C on O's site with added F near the interface of amorphous SiO2 on amorphous InGaZnO4 (model 2), 2.0 Å into the amorphous InGaZnO4 from interface 1 | DFT-r2SCAN (remark: one site in one model; shallow levels aren't counted; includes a wider rearrangement of the stack) | stable charge across the gap of amorphous InGaZnO4: 3 e
V_O near the a-Al$_2$O$_3$/a-InGaZnO$_4$ interface, at a depth of 6.6 Å in amorphous InGaZnO$_4$ from interface 2 | DFT-r2SCAN (remark: one site in one model; shallow levels aren't counted; a lower structure may be missing) | stable charge across the gap of amorphous InGaZnO4: 2 e
substitutional tungsten (W_Ga) near the interface in an amorphous HfO$_2$-on-InGaZnO$_4$ stack, both layers amorphous, at a depth of 2.8 Å in amorphous InGaZnO$_4$ from interface 1 | DFT-r2SCAN (remark: one site in one model; shallow levels aren't counted) | stable charge across the gap of amorphous InGaZnO4: 3 e